Computed values

CaHfNi2C2 (P-4m2), neutral Ni-on-C antisite, 24-atom cell
functional: LDA
density of states within about 0.4 eV of the Fermi energy: 0.538 states/eV per atom

orthorhombic RuB2, neutral vacant Ru site, 24-atom cell
functional: AM05
density of states within about 0.4 eV of the Fermi energy: 0.269 states/eV per atom

NbWSSe3 (Pmm2)
functional: GFN1-xTB (tight binding)
density of states within about 0.4 eV of the Fermi energy: 0.552 states/eV per atom

K2RhF6 (P-3m1)
functional: vdW-DF-C09
density of states within about 0.4 eV of the Fermi energy: 0.577 states/eV per atom
spin polarisation in the vicinity of the Fermi level: -53.71 %
max. atomic spin moment ms: 0.637 μ_B

MgHfP2 (R-3m), Se dopant on a P site, 1 in 14
functional: PBE
density of states within about 0.4 eV of the Fermi energy: 0.170 states/eV per atom

Heusler LiPd2Ge, Au dopant on a Pd site, 1 in 16
functional: r2SCAN+rVV10
density of states within about 0.4 eV of the Fermi energy: 0.421 states/eV per atom

Hf4Nb2C3N3 (Pm)
functional: PBE
density of states within about 0.4 eV of the Fermi energy: 0.252 states/eV per atom

Nb2InC MAX phase (P63/mmc)
functional: optB88-vdW
density of states within about 0.4 eV of the Fermi energy: 0.456 states/eV per atom

KCu4Se3 (P4/mmm)
functional: PBEsol
density of states within about 0.4 eV of the Fermi energy: 0.451 states/eV per atom

PdSeS (Pca21), neutral S-on-Se antisite, 24-atom cell
functional: PBE
remark: doubtful
density of states within about 0.4 eV of the Fermi energy: 0.207 states/eV per atom

6H-perovskite LiBa3Ru2O9, neutral native O interstitial, 30-atom cell
functional: PBE
remark: not the ground state; doubtful
density of states within about 0.4 eV of the Fermi energy: 0.373 states/eV per atom
spin polarisation in the vicinity of the Fermi level: 15.01 %
M_tot per cell: 3.655 μ_B
max. atomic spin moment ms: 1.053 μ_B

TiIrO4 (Cmmm), N dopant on an O site (next to 2 Ir and 1 Ti), 1 in 16
functional: PBEsol
density of states within about 0.4 eV of the Fermi energy: 0.361 states/eV per atom

NbWS3Se (P1), P dopant on a Se site (next to 2 Nb and 1 W), 1 in 4
functional: rev-vdW-DF2
density of states within about 0.4 eV of the Fermi energy: 0.493 states/eV per atom

Au4CuAgSn6 (P3m1)
functional: r2SCAN
density of states within about 0.4 eV of the Fermi energy: 0.330 states/eV per atom
energy of mixing ΔE_mix (reference states: Au2CuSn3 and Au2AgSn3, both in space group P-6m2): -0.183 meV atom⁻¹

HfZrC2 (P4/mmm), P substituting for C (next to 2 Hf and 4 Zr), 1 in 16
functional: WC
density of states within about 0.4 eV of the Fermi energy: 0.167 states/eV per atom

WSiC2 (P3m1), As dopant on a C site (next to 4 Si), under -0.5% of biaxial strain in the (0001) plane (on the ordered crystal's own axes), 1 in 16
functional: PBE
density of states within about 0.4 eV of the Fermi energy: 0.317 states/eV per atom

FeCuIr4Se8 (F-43m), neutral vacant Se site (next to 1 Cu and 3 Ir), 28-atom cell
functional: PBE
remark: not the ground state
density of states within about 0.4 eV of the Fermi energy: 0.509 states/eV per atom
spin polarisation in the vicinity of the Fermi level: -19.37 %
M_tot per cell: 6.798 μ_B
max. atomic spin moment ms: 2.921 μ_B

CoNi3Ag4Cu8 (P3m1)
functional: r2SCAN
density of states within about 0.4 eV of the Fermi energy: 0.563 states/eV per atom
spin polarisation in the vicinity of the Fermi level: -38.60 %
max. atomic spin moment ms: 2.041 μ_B
energy of mixing ΔE_mix (reference states: CoAgCu2 and NiAgCu2, both in space group P3m1): -2.104 meV atom⁻¹

NbO (Pm-3m), Bi dopant on a Nb site, 1 in 12
functional: PBEsol
density of states within about 0.4 eV of the Fermi energy: 0.393 states/eV per atom

Zr2Ta5C7 (P-1), neutral vacant C site (site 1 of 4), 28-atom cell
functional: PBEsol
density of states within about 0.4 eV of the Fermi energy: 0.298 states/eV per atom

NbMo2CN2 (P3m1), neutral H interstitial, 24-atom cell
functional: LDA
density of states within about 0.4 eV of the Fermi energy: 0.330 states/eV per atom

IrSi2 (Fm-3m)
functional: optB88-vdW
density of states within about 0.4 eV of the Fermi energy: 0.386 states/eV per atom

ZrTiVN3 (P3m1), neutral Zr-on-V antisite, 24-atom cell
functional: TPSS
density of states within about 0.4 eV of the Fermi energy: 0.461 states/eV per atom
spin polarisation in the vicinity of the Fermi level: 11.58 %
M_tot per cell: 1.676 μ_B
max. atomic spin moment ms: 0.615 μ_B

ordered Ta0.75Nb0.25S2 (C2/m), P dopant on a S site (site 3 of 4), 12.5% P
functional: r2SCAN+rVV10
density of states within about 0.4 eV of the Fermi energy: 0.408 states/eV per atom